Crystal; Symmetry; System; Method; Remark; Result
Ba3Fe2O5Te; P4/mmm; neutral O vacancy (site 1 of 2), 33-atom cell; HSE; not the ground state; "net μ_spin per cell 27.98 μB; largest atomic spin magnetic moment 4.047 μB"
CoZnSnO4; Imma; neutral Co interstitial, 28-atom cell; HSE; -; "net μ_spin per cell 13.78 μB; largest atomic spin magnetic moment 2.631 μB"
chalcopyrite cadmium germanium diphosphide; -; Sc at the Cd position, 1 in every 8 substituted; optPBE-vdW; doubtful; "net μ_spin per cell 0.405 μB; largest atomic spin magnetic moment 0.134 μB"
monazite-type calcium selenate; -; neutral Li interstitial, 24-atom supercell; GGA-PBEsol; -; "net μ_spin per cell 1 μB; largest atomic spin magnetic moment 0.297 μB"
wolframite-type nickel(II) molybdate; -; Mn at the Ni position, 1 in every 4 substituted; r²SCAN+rVV10; not the ground state; "net μ_spin per cell 11 μB; largest atomic spin magnetic moment 4.082 μB"
LuSb2O4Cl; P4/mmm, #123; P at the O position, 1 in every 16 substituted; HISS; -; "net μ_spin per cell 1 μB; largest atomic spin magnetic moment 0.506 μB"
CaGeP2O8; C2/c, #15; Bi at the Ge position, 1 in every 4 substituted; EV93; -; "net μ_spin per cell 1.006 μB; largest atomic spin magnetic moment 0.243 μB"
Ta2VO6; P42/mnm; Ru substituting for V, 1 in 4; WC; "not the ground state; doubtful: the moment doesn't fit the electron count, so bands are partly filled on this k-mesh"; "net μ_spin per cell 8.503 μB; largest atomic spin magnetic moment 2.313 μB"
divanadium pentoxide; Fdd2, #43; N at the O position (site 1 of 3), 10% N-doped; r²SCAN+rVV10; -; "net μ_spin per cell 1 μB; largest atomic spin magnetic moment 0.632 μB"
K2PdO2; Cmc21; Ba substituting for K (18-fold site), 1 in 12; HLE16; -; "net μ_spin per cell 1.001 μB; largest atomic spin magnetic moment 0.249 μB"
CaTiF5; C2/c, #15; Pb at the Ti position, 16.7% Pb-doped; LDA+U; -; "net μ_spin per cell 4 μB; largest atomic spin magnetic moment 0.919 μB"
Ca2NiTe4O10Cl2; P-1, #2; Sb at the Te position (4-fold site), 1 in every 8 substituted; GGA-PBEsol; doubtful: the cell isn't fully relaxed; "net μ_spin per cell 3 μB; largest atomic spin magnetic moment 1.412 μB"
Sc2ZnO4; R3m, #160; Ti at the Sc position (4-fold site), 1 in every 8 substituted; optPBE-vdW; -; "net μ_spin per cell 0.998 μB; largest atomic spin magnetic moment 0.765 μB"
Ga2TeSe; P-6m2, #187; neutral Ga vacancy (next to 1 Ga and 3 Se), 32-atom supercell; rev-vdW-DF2; doubtful: the moment doesn't fit the electron count, so bands are partly filled on this k-mesh; "net μ_spin per cell 0.516 μB; largest atomic spin magnetic moment 0.029 μB"
WMo3Se8; P-6m2, #187; P at the Se position (site 3 of 4), 12.5% P-doped; optB88-vdW; doubtful; "net μ_spin per cell 0.193 μB; largest atomic spin magnetic moment 0.081 μB"
RbK2Bi; Fm-3m, #225; Ba at the Rb position, 1 in every 8 substituted; TASK; doubtful; net μ_spin per cell 1 μB
alpha-trizinc divanadate; -; Pt at the vanadium position, 1 in every 4 substituted; PBEsol+SOC; -; "net μ_spin per cell 0.955 μB; largest atomic spin magnetic moment 0.397 μB; highest atom-resolved orbital moment m_L in absolute value 0.244 μB"
Sc5InGaN7; R3m; Ti substituting for Sc (site 3 of 5), 20% Ti; HSE; doubtful; "net μ_spin per cell 0.125 μB; largest atomic spin magnetic moment 0.090 μB"
Zr2FePtSb2; I-42d, #122; neutral antisite Fe on the Pt sublattice, 24-atom supercell; SCAN; doubtful; net μ_spin per cell 2 μB
PdNi7; Fm-3m; neutral Ni-on-Pd antisite, 32-atom cell; GGA-PBEsol; doubtful; net μ_spin per cell 19.04 μB
α-copper(II) orthovanadate; P-1, #2; C at the O position (site 2 of 4), 1 in every 16 substituted; r²SCAN+D3(BJ)-ATM; -; "net μ_spin per cell 3.998 μB; largest atomic spin magnetic moment 0.658 μB"
CuZrBr6; C2; neutral H interstitial, 32-atom cell; rVV10; -; "net μ_spin per cell 3 μB; largest atomic spin magnetic moment 0.395 μB"
zirconium(IV) molybdate; P-3m1, #164; As at the Mo position, 16.7% As-doped; rVV10; -; "net μ_spin per cell 1 μB; largest atomic spin magnetic moment 0.436 μB"
Na2ThF6; P321; O substituting for F (3-fold site), 1 in 18; r²SCAN; -; "net μ_spin per cell 1 μB; largest atomic spin magnetic moment 0.902 μB"